{"compound": "(110)-oriented zinc-blende Si₀.₅Ge₀.₅ surface", "space_group": "F4̄3m", "system": "6.0 Å slab, dangling bonds saturated with H", "method": "RPBE", "electron affinity [eV]": 3.1}
{"compound": "C", "system": "substitutional Si dopant in a sheet, 5.56% Si doping", "method": "DFT-HSE06", "remark": "doubtful: the k-mesh, or the interpolation on it, may be too coarse", "electron affinity [eV]": 4.1}